{"formula": "PbO", "case": "Al on the Pb site in a sheet, 6.25% Al-doped", "xc": "r2SCAN", "vertical distance between the top and bottom atoms [Å]": 3.264, "average bond length at the dopant site (4 nearest neighbors) [Å]": 1.775, "ΔA_atom/A_atom [%]": -0.963}
{"formula": "MgZnF4", "case": "(100) film, about 13 Å thick ({110} on the underlying tetragonal axes), with H for the outermost F", "xc": "PBE", "vertical distance between the top and bottom atoms [Å]": 12.66, "nearest-neighbour separation between a substitutional atom and the host film [Å]": 1.890}
{"formula": "ordered GaSe0.5S0.5", "case": "Cl on the Se site in a sheet, on 1 of 8 sublattice sites", "xc": "PBE", "vertical distance between the top and bottom atoms [Å]": 4.953}
{"formula": "NbScSe2Te2", "case": "Sn on the Sc site in a sheet, 16.7% Sn-doped", "xc": "PBE", "vertical distance between the top and bottom atoms [Å]": 3.828, "average bond length at the dopant site (6 nearest neighbors) [Å]": 2.933, "ΔA_atom/A_atom [%]": 1.249}
{"formula": "BiSb3S3Te3", "case": "neutral Bi-on-Te antisite (site 2 of 3) in a sheet, 20-atom cell", "xc": "PBE", "vertical distance between the top and bottom atoms [Å]": 7.238, "average outward displacement of the defect's nearest neighbors [Å]": -0.124, "largest host-atom relaxation distance [Å]": 0.256}
{"formula": "PtZrSn2S4Se4", "case": "neutral antisite Sn on the Se sublattice (next to 1 Pt and 2 Sn) in a sheet, 36-atom supercell", "xc": "r2SCAN", "vertical distance between the top and bottom atoms [Å]": 4.092, "average outward displacement of the defect's nearest neighbors [Å]": -0.020, "largest host-atom relaxation distance [Å]": 0.611}
{"formula": "Bi5SbTe9", "case": "neutral antisite Bi on the Te sublattice (site 7 of 9) in a sheet, 30-atom supercell", "xc": "r2SCAN", "vertical distance between the top and bottom atoms [Å]": 7.770, "average outward displacement of the defect's nearest neighbors [Å]": -0.097, "largest host-atom relaxation distance [Å]": 0.133}
{"formula": "TiAsCl", "case": "neutral Cl vacancy in a sheet, 36-atom supercell", "xc": "PBEsol", "vertical distance between the top and bottom atoms [Å]": 3.164, "average outward displacement of the defect's nearest neighbors [Å]": 0.286, "largest host-atom relaxation distance [Å]": 0.320}
{"formula": "SnS2", "case": "neutral antisite Sn on the S sublattice in a sheet, 36-atom supercell", "xc": "PBE", "vertical distance between the top and bottom atoms [Å]": 3.999, "average outward displacement of the defect's nearest neighbors [Å]": 0.143, "largest host-atom relaxation distance [Å]": 0.679}
{"formula": "GeBiSbTe4", "case": "neutral Ge vacancy in a sheet, 28-atom supercell", "xc": "LDA", "vertical distance between the top and bottom atoms [Å]": 10.86, "average outward displacement of the defect's nearest neighbors [Å]": -0.292, "largest host-atom relaxation distance [Å]": 0.305}
{"formula": "HfS2", "case": "neutral S-on-Hf antisite in a sheet, 36-atom cell", "xc": "LDA", "vertical distance between the top and bottom atoms [Å]": 2.913, "largest host-atom relaxation distance [Å]": 0.166}
{"formula": "TiHf2S6", "case": "neutral Hf vacancy in a sheet, 36-atom supercell", "xc": "PBEsol", "vertical distance between the top and bottom atoms [Å]": 2.902, "average outward displacement of the defect's nearest neighbors [Å]": -0.031, "largest host-atom relaxation distance [Å]": 0.095}